Computed values

[r2SCAN+rVV10] AgOs2O2Br6 (Cm): avg. Bader vol. (Ag) = 20.4 Å³, avg. Bader vol. (Os) = 13.9 Å³, avg. Bader vol. (O) = 11.9 Å³, avg. Bader vol. (Br) = 29.7 Å³
[r2SCAN+rVV10] Ca₆PdSb₂ (P-62m, #189): avg. Bader vol. (Ca) = 16.8 Å³, avg. Bader vol. (Pd) = 57.8 Å³, avg. Bader vol. (Sb) = 54.2 Å³
[r2SCAN] BaPd₂SnP (P4/nmm, #129): avg. Bader vol. (Ba) = 24.1 Å³, avg. Bader vol. (Pd) = 20.4 Å³, avg. Bader vol. (Sn) = 23.2 Å³, avg. Bader vol. (P) = 19.5 Å³
[r2SCAN] La₂Pt₄GeP₃ (P-4m2, #115): avg. Bader vol. (La) = 20.1 Å³, avg. Bader vol. (Pt) = 20.3 Å³, avg. Bader vol. (Ge) = 14.5 Å³, avg. Bader vol. (P) = 15.9 Å³
[r2SCAN] TmCo₁₂B₆ (R-3m, #166): avg. Bader vol. (Tm) = 14.6 Å³, avg. Bader vol. (Co) = 10.3 Å³, avg. Bader vol. (B) = 7.7 Å³
[r2SCAN] Mo₂Ir₅Pd (Amm2, #38): avg. Bader vol. (Mo) = 11.8 Å³, avg. Bader vol. (Ir) = 15.7 Å³, avg. Bader vol. (Pd) = 13.6 Å³
[r2SCAN+rVV10] C₁₂H₁₀O₂S₂ (P2₁/c, #14): avg. Bader vol. (C) = 10.1 Å³, avg. Bader vol. (H) = 6.7 Å³, avg. Bader vol. (O) = 15.8 Å³, avg. Bader vol. (S) = 22.8 Å³
[r2SCAN] Mo6Ni6C (Fd-3m): avg. Bader vol. (Mo) = 13.9 Å³, avg. Bader vol. (Ni) = 10.9 Å³, avg. Bader vol. (C) = 9.8 Å³